Task: estimate the BLYP+D3(BJ) result for strontium at the potassium position in K2B2S7 in P-1, no. 2 (substituted fraction x = 1/8) (remark: doubtful: it includes the strain energy of another functional's geometry).
Answer: ΔE_sub -0.98 eV

Q: What does HSE06 hybrid DFT give for yttrium at the strontium position in Ba-Sr-Ca compound Ba5Sr4Ca4 in P-1, no. 2 (substituted fraction x = 1/8)?
A: The ΔE_sub is 0.81 eV.

Q: What does r²SCAN+rVV10 give for lead at the boron position in Cu2AlBSe4 in I-4, no. 82 (substituted fraction x = 1/4)?
A: The ΔE_sub is 0.90 eV.

Task: estimate the r²SCAN+SOC result for tantalum at the zirconium position in Hf-Zr-Al compound Hf2Zr2Al3 in P6/mmm, no. 191 (substituted fraction x = 1/12) (remark: doubtful: it includes the strain energy of another functional's geometry).
Answer: ΔE_sub 0.76 eV

Q: What does HSE06+D3(BJ) give for As substituting for Te (site 1 of 2) in In4Te2SeS in R3m (1 in 8)?
A: The ΔE_sub is 1.37 eV.

Q: What does MACE-MPA-0 (machine-learned potential) give for gallium at the silicon position in pyrochlore In2Si2O7 (substituted fraction x = 1/8)?
A: The ΔE_sub is 3.19 eV.

Q: What does DFT (PBEsol) give for tin at the lead position in lead oxide (PbO2) in Pnma, no. 62 (substituted fraction x = 1/8)?
A: The ΔE_sub is -2.18 eV.

Q: What does HSE06 hybrid DFT give for copper at the bismuth position (7-fold site) in bismuth niobium oxide (BiNbO4) in P-1, no. 2 (substituted fraction x = 1/4)?
A: The ΔE_sub is 2.92 eV.

Q: What does DFT (PBEsol) give for gallium at the germanium position (site 1 of 3) in magnesium lanthanum iridium germanide (MgLa2Ir3Ge4) in C222, no. 21 (substituted fraction x = 1/12)?
A: The ΔE_sub is 0.20 eV.

Task: estimate the HSE06 hybrid DFT result for germanium at the platinum position in Pt-Al compound Pt3Al in Pm-3m, no. 221 (substituted fraction x = 1/24) (remark: doubtful: it includes the strain energy of another functional's geometry).
Answer: ΔE_sub -0.80 eV

Task: estimate the DFT (PBEsol) result for ruthenium at the gallium position in beta-GaN (substituted fraction x = 1/16).
Answer: ΔE_sub 4.75 eV

Task: estimate the r²SCAN+SOC result for tungsten at the tantalum position in Ta-Ni-Ga compound TaNi6Ga in P4/mmm, no. 123 (substituted fraction x = 1/4) (remark: doubtful: it includes the strain energy of another functional's geometry).
Answer: ΔE_sub 1.37 eV